Calculated properties

Formula; System; Theory; Remark; Log10 of the rate of crossing the barrier in s⁻¹ (from the gas at 1 Torr, per free site, 400 °C); Log10 of the rate constant of crossing the barrier in s⁻¹ (from the adsorbed state, 100 °C); Log10 of the rate constant of crossing the barrier in s⁻¹ (from the adsorbed state, 200 °C); Log10 of the rate constant of crossing the barrier in s⁻¹ (from the adsorbed state, 300 °C); Log10 of the rate constant of crossing the barrier in s⁻¹ (from the adsorbed state, 400 °C)
hydroxylated wurtzite ZnO(0001), with 5.6 bridging OH per nm²; "reaction O-SnCl3* + H2O → O-SnCl2(OH)* + HCl (co-reactant's ligand exchange; following O-H* + SnCl4 → O-SnCl3* + HCl; the grafted Sn is bonded to one O and one OH of the surface), 1.08 nm² cell"; transition-state theory on r²SCAN+rVV10; "this method missed its lab check on barriers; a higher saddle may lie on the way; the barrier may be largely the molecule's release from another site; the polar slab has an unscreened field; the products lie above the transition state; the saddle may be that of another motion"; 1.3; -6.1; -1.9; 0.9; 2.9